r2SCAN gives a (100)-oriented surface of LaIrSi₃ in I4mm (6.4 Å thick film) (remark: doubtful: it includes the strain energy of another functional's geometry) an E_surf of 1.31 J m⁻².
PBEsol gives SrHfSb₄ in Aem2 a D(E) averaged from about 0.4 eV below to about 0.4 eV above EF of 0.463 states/eV per atom.
PBEsol predicts that a (001) slab of CoPd (parent-cubic {311} orientation, with a thickness of about 9 Å) has a D(E) averaged from about 0.2 eV below to about 0.2 eV above EF of 1.297 states/eV per atom, a spin polarisation of the electronic states near the Fermi level of -77.91 % and a maximum site-projected spin moment of 1.956 Bohr magnetons.
PBE+D3(BJ) predicts that an ultrathin sheet of ZrTaS₄ in P2/m (1-layer) has an E_f of -1.27 eV per atom.
SevenNet-0 (machine-learned potential) gives KMnS₂ in C2/c a K0 of 9 GPa.
PBEsol gives the (110) surface of rock-salt HfN in Fm-3m (12.7 Å film) an E_surf of 3.04 J m⁻².
PBEsol gives CoAgSi₄ in R3̄m a V/N of 15.1 Å³ per atom.
HSE06 predicts that a (112̄0)-oriented surface of Pb₃CdS₄ in R3̄m (6.1 Å thick film) has an electron affinity of 4.20 eV.